Crystal	Symmetry	System	Functional	Remark	Result
SiH(NMe2)3 adsorbed on Si0.5Ge0.5(100), with OH on each dimer's Si and H on its Ge, on alternate sides of the row	-	molecular adsorption, coverage 0.82 nm⁻²	r2SCAN+rVV10	one random arrangement of the alloy	shortest hydrogen bond (O-H···N, from the surface's H to the acceptor) 1.75 Å; largest change in Si-N bond length on adsorption 0.025 Å; largest change in C-N bond length on adsorption 0.017 Å; largest change in Si-H bond length on adsorption 0.012 Å
low-cristobalite SiO₂(101) (single-silanol coverage: 4.9 nm⁻²)	-	band of the O-H stretch of weakly hydrogen-bonded OH bonded to Si (one mode per cell) at the reacting site before the step O-MoCl4* + N2H4 → O-MoCl3(NHNH2)* + HCl (earlier: MoCl5 binds at O-H and loses Cl as HCl), cell area 1.6 nm²	PBEsol	not checked against measurements	infrared intensity (per cell, field normal to the surface) 210 km/mol
amorphous 2:1:3 indium-gallium-zinc oxide	-	In atom (with a share of the trapped electrons; neighbours O at 2.05, 2.15, 2.39 and 2.60 Å; nearest metal Zn at 2.55 Å; 3.89 Å from the defect) at an O vacancy holding one H (charge -1; as H on metal; the missing O was bonded to 3 In and 1 Zn; nearest metals In at 2.0 Å, Zn at 2.4 Å, In at 2.4 Å, In at 2.5 Å and Zn at 2.9 Å)	r²SCAN	a learned potential made the glass; metals trap two of the electrons, and in HSE06 such forms are almost never as stable as charge +1; includes a lasting rearrangement of the glass	gain of s electrons in the atom's sphere (relative to the same atom without the defect) 0.26
bare Co(0001) surface	-	Pt atom (bonded to 7 C) of intact adsorbed Pt(MeCp)Me3, surface coverage 1.19 nm⁻²	RPBE ΔSCF on r2SCAN+rVV10 geometries	not checked against measurements; at best metastable, as a reacted form is lower; a charge-transfer final state, so the main line may lie higher; less sure for a transition metal in a compound	core-level Pt 4f7/2 binding-energy shift (relative to Pt bonded to 8 C in gaseous Pt(MeCp)Me3, after adding the adsorbate-free surface's work function) -0.72 eV
NbN	P-6m2	dissolved Ag, rich limits set by the pure elements or spontaneous vacancies, ignoring other compounds	RPBE on r2SCAN geometries	the same calculation in r2SCAN missed its lab check	equilibrium activation energy of diffusion by Nb vacancies, from its most stable site (Nb-rich) 5.19 eV; equilibrium activation energy of diffusion by Nb vacancies, from its most stable site (N-rich) 3.28 eV
reaction Al(N(CH₃)₂)Br* → Al(N(CH₃)₂)* + Br* on Al-terminated D023-ZrAl₃(110)	-	-	rev-vdW-DF2	-	Al-Br distance in the transition state (breaking bond) 3.46 Å; magnitude of the transition state's imaginary frequency (rigid slab) 47 cm-1; net Bader charge on the adsorbate in the transition state -1.21 e; zero-point correction to the forward barrier -0.02 eV
monoclinic HfO₂	-	defect pair of an oxygen vacancy and an yttrium-on-hafnium substitution (VO–YHf), O sublattice position coordinated by 3 Hf atoms, mean separation 2.08 Å, total spin magnetization 1 μB (charge state 0), 0 μB (charge state -1)	HISS	the host also self-traps holes; such values missed their lab check	vertical emission energy if radiative (hole capture at charge -1) 4.17 eV; vertical photoionization energy (hole release from charge 0) 6.16 eV
reactant complex of the gas-phase protolysis TaH3Cp2 + CH3C(O)OH → TaH2(CH3C(O)O)Cp2 + H2	-	spin-zero state	ωB97X-D3(BJ)	-	Ta-H distance (bond that the reaction breaks) 1.76 Å; Ta-H Mayer bond order (bond that the reaction breaks) 0.82; H-O distance (bond that the reaction breaks) 0.99 Å; H-O Mayer bond order (bond that the reaction breaks) 0.88; Ta-O distance (bond that the reaction forms) 4.00 Å; Ta-O Mayer bond order (bond that the reaction forms) 0.02